Computed values

crystal  symmetry  case  functional  remark  heat of formation [eV/atom]
Nb4PdAg  Cmmm  -  optB88-vdW  -  -0.1
chalcopyrite NaPN$_{2}$  I$\bar{4}$2d, no. 122  -  PET-OMat-S (machine-learned potential)  -  -0.7
rhombohedral GaAl$_{3}$P$_{3}$Sb  R3m, no. 160  -  DFT (LDA)  -  -0.4
hexagonal TiNiSi  P6$_{3}$mc, no. 186  -  PET-OMat-S (machine-learned potential)  -  -0.8
monoclinic Au$_{2}$AgIn  C2/m, no. 12  -  BEEF-vdW  -  -0.1
monoclinic AgBS$_{2}$  C2/m, no. 12  -  TM  doubtful: it includes the strain energy of another functional's geometry  -0.2
tetragonal ScNb$_{2}$Si$_{2}$  P4/mbm, no. 127  -  r2SCAN+SOC  -  -0.8
rhombohedral Pb$_{3}$Ge$_{2}$S$_{2}$Se$_{3}$  R3m, no. 160  -  PET-OMat-S (machine-learned potential)  -  -0.4
trigonal In$_{5}$GaAs$_{6}$  P3m1, no. 156  -  DFT-r2SCAN  -  -0.4
orthorhombic Ti$_{2}$TaSn  Cmcm, no. 63  -  DFT-PBEsol  -  -0.3
hexagonal Cd$_{3}$S$_{2}$Te  P6$_{3}$mc, no. 186  -  DFT-r2SCAN  -  -0.7
tetragonal AuCuIn$_{2}$Te$_{4}$  I$\bar{4}$, no. 82  -  r2SCAN+D3(BJ)  -  -0.3
AlB2-type BaGa$_{2}$  P6/mmm, no. 191  -  vdW-DF3-opt2  doubtful: it includes the strain energy of another functional's geometry  -0.5
orthorhombic TaTiB$_{4}$  Pmmm, no. 47  1/1 SL  PET-MAD-S 1.6 (machine-learned potential)  -  -0.9
rhombohedral Zr$_{2}$Cu$_{3}$In$_{2}$  R$\bar{3}$m, no. 166  -  BEEF-vdW  -  0.0
tetragonal TaTi$_{3}$C$_{2}$N$_{2}$  P4/mmm, no. 123  -  DFT-PBEsol  -  -1.4